[r2SCAN on r2SCAN+rVV10 geometries] amorphous SiO2 with 4.1 OH per nm², surface O atom (bonded to H and Si, and to B of the adsorbate; donating an H bond to O; 0.2 Å below the adsorbate-free surface's top heavy atom) beside intact adsorbed BF3, coverage 0.69 per nm² (remark: one small patch, and a learned potential made the glass; the surface is metastable, as it has a lower form; at best metastable, as a reacted form is lower): Bader charge on O in the ground state = -1.54 e, Bader charge on O in the core-hole state, including the charge of the hole = -0.89 e
[HSE06 ΔSCF on r2SCAN geometries] amorphous phase of In-Ga-Zn-O with 1:3:2 cation stoichiometry, O atom (neighbours Ga at 1.88 Å (which has 5 O), In at 2.10 Å (5 O), In at 2.18 Å (6 O)), undefected host, quenched structure no. 3 (remark: not checked against measurements; a learned potential made the glass): O 1s binding energy relative to the average for oxygen in the defect-free film = -0.11 eV
[HSE06 on r2SCAN geometries] Si in Fd-3m, cubic, Si vacancy at the 30° Shockley partial dislocation, Burgers vector 1/6⟨112⟩, line along ⟨110⟩, glide plane (111), core structure: glide set, with its core atoms paired along the line, one defect per 15.4 Å of line (remark: not checked against measurements): stable q (core site, EF − EV = Eg/2) = 0.00 e, most stable charge state in the bulk with the Fermi level at mid-gap = 0.00 e, Fermi level above the bulk VBM at which the defect at the core changes between charge states 0 and -1 = 1.02 eV, +2/+1 charge-state transition energy in the bulk crystal, away from the dislocation, referenced to the bulk valence band edge = 0.08 eV, +1/0 charge-state transition energy in the bulk crystal, away from the dislocation, referenced to the bulk valence band edge = 0.12 eV, 0/-1 charge-state transition energy in the bulk crystal, away from the dislocation, referenced to the bulk valence band edge = 0.79 eV
[scalar-relativistic r2SCAN] neutral Mg atom interacting with a neutral La atom in vacuum, lowest-lying state found, classical elastic scattering, repulsive part of the interaction, Mg initially at rest, vs. La lab kinetic energy (remark: not checked against measurements): nuclear stopping cross section per target atom at a projectile energy of 672 eV = 732 eV Å², nuclear stopping cross section per target atom at a projectile energy of 2015 eV = 1200 eV Å², nuclear stopping cross section per target atom at a projectile energy of 6715 eV = 2000 eV Å², nuclear stopping cross section per target atom at a projectile energy of 20145 eV = 2840 eV Å²
[r2SCAN+rVV10] bare WO3(001) slab of the monoclinic polymorph, reaction SiMe3(NMe2) → SiMe3* + NMe2* (dissociative adsorption), surface cell area 1.08 nm² (remark: a structure isn't fully relaxed): ΔZPE of reaction (separated reactants → product) = 0.01 eV
[r²SCAN] amorphous InGaO_x (In/Ga = 3/1), Ga atom (bonded to 4 O; 3.54 Å from the defect) at an O vacancy (charge 0; the missing O was bonded to 3 In and 1 Ga; nearest metals In at 1.9 Å, In at 2.2 Å, In at 2.5 Å, Ga at 3.1 Å and Ga at 3.5 Å) (remark: such values missed their lab check; a learned potential made the glass; it may ionize in a larger cell; includes a lasting rearrangement of the glass): NQCC C_Q for Ga-71 = 17.0 MHz, ηQ = 0.44
[r2SCAN+rVV10] Ru(0001) with a 0.25 ML p(2×2) O overlayer in hcp hollow sites, reaction ZnEt2 → ZnEt* + Et* (dissociative adsorption), surface cell area 1.01 nm² (remark: not checked against measurements; crowded by its periodic images): energy of adsorption before reaction, with negative values for bound states = -1.51 eV
[r2SCAN-D4//ωB97X-D3(BJ)] homogeneous gas reaction in which Rh(CH2CHCH2)(CO) oxidatively adds Si2H6 to afford Rh(CH2CHCH2)(SiH3)2(CO) (remark: the same calculation in ωB97M-V missed its lab check on transition metals' reaction enthalpies; the bond is only partly broken in the product): enthalpy of reaction at 298 K = -189.4 kJ/mol
[rev-vdW-DF2] Sb-for-Ga substitution in a freestanding monolayer of GaTe: most stable charge state for EF at midgap = 0.00 e
[BEEF-vdW on rev-vdW-DF2 geometries] HfO2(-111) (monoclinic, clean surface), ordered monolayer of the carboxylic acid C5H10O2 (R-COOH → RCOO* + H*, R = butyl, H* on a surface anion), 2.29 molecules per square nanometre, with 1 in the computational cell (remark: not checked against measurements): reaction energy per molecule relative to the uncoated surface and gas-phase molecules (negative = favorable) = -2.43 eV
[r²SCAN] N_O defect in a-In-Ga-Zn-O with a cation ratio of In:Ga:Zn = 2:1:1, charge 0, with N bonded to Ga at 1.86 Å, Zn at 1.87 Å, In at 2.12 Å (remark: a learned potential made the glass): Bader charge q_Bader of that N = -1.17 e
[r2SCAN-D4//ωB97X-D3(BJ)] gaseous HfEtCl, name: chloro(ethyl)hafnium (remark: not checked against measurements; the spin-orbit correction may lower a closed shell slightly too much): vertical ionization energy = 7.04 eV, adiabatic IE with rearrangement upon ionization = 6.37 eV, E(neutral) − E(anion) with both at the neutral equilibrium geometry = 0.73 eV, adiabatic electron affinity Eea = 0.79 eV